Calculated properties

ScAsO3 [R-3] by r2SCAN+rVV10 -> formation energy -2.56 eV/atom
cubic AlF$_{3}$ [#221] by r2SCAN0 -> formation energy -3.99 eV/atom [lab value: AlF3 (hexagonal, R-3c): formation enthalpy -1504.1 kJ/mol (298 K)]
tetragonal Ru$_{8}$Al$_{4}$Ge$_{3}$Si$_{3}$ [#99] by DFT (r2SCAN) -> formation energy -0.59 eV/atom
tetragonal Mo$_{5}$Si [#131], spin polarization neglected by DFT (r2SCAN) -> formation energy -0.14 eV/atom
CsTl3F4 [P4/nmm] by r2SCAN+rVV10 -> formation energy -2.10 eV/atom
Zr4Mn3Fe3Co2 [Amm2] by DFT (r2SCAN) -> formation energy -0.20 eV/atom
trigonal KSc$_{4}$B$_{6}$O$_{2}$ [#164] by DFT (r2SCAN) -> formation energy -1.49 eV/atom
rhombohedral CuNb$_{3}$F$_{18}$ [#148] by r2SCAN+rVV10 -> formation energy -3.04 eV/atom
orthorhombic Ba$_{4}$HO [#74] by DFT (r2SCAN) -> formation energy -0.94 eV/atom
hexagonal ScGaO$_{3}$ [#185] by DFT (r2SCAN) -> formation energy -2.97 eV/atom
trigonal Cs$_{5}$Y$_{6}$CuSe$_{6}$S$_{6}$ [#150] by r2SCAN+rVV10 -> formation energy -1.99 eV/atom
orthorhombic BaAgIn$_{4}$ [#63] by DFT (r2SCAN) -> formation energy -0.37 eV/atom
orthorhombic SrMgB$_{2}$O$_{5}$ [#61] by DFT (r2SCAN) -> formation energy -2.95 eV/atom
tetragonal PaSiSe [#129] by DFT (r2SCAN) -> formation energy -1.05 eV/atom
hexagonal Cs$_{2}$PtSn$_{3}$ [#189] by r2SCAN+rVV10 -> formation energy -0.35 eV/atom
trigonal Sc$_{2}$ThN$_{3}$ [#164] by DFT (r2SCAN) -> formation energy -1.88 eV/atom
monoclinic CsTi$_{2}$W$_{9}$Si$_{22}$N$_{44}$ [#6] by DFT (r2SCAN) -> formation energy -1.13 eV/atom
trigonal Sc$_{6}$Hf$_{2}$WC$_{8}$ [#162] by DFT (r2SCAN) -> formation energy -0.67 eV/atom
Sr29Pb2La2Cr31O128 [I-4] by DFT (PBEsol) -> formation energy -2.40 eV/atom
NiV2O6 [C2/m] by DFT (r2SCAN) -> formation energy -2.23 eV/atom
cubic Ti$_{13}$Ir$_{4}$Pd$_{15}$N$_{6}$ [#221] by DFT (PBEsol) -> formation energy -0.94 eV/atom
rhombohedral Co$_{2}$Ti$_{3}$O$_{8}$ [#166] by r2SCAN+U -> formation energy -2.59 eV/atom
trigonal (NH$_{4}$)$_{6}$K$_{3}$Mg$_{7}$Ru$_{2}$F$_{27}$ [#147] by hybrid DFT (HSE06) -> formation energy -1.99 eV/atom
MnP-type RuP, spin polarization neglected by DFT (r2SCAN) -> formation energy -0.62 eV/atom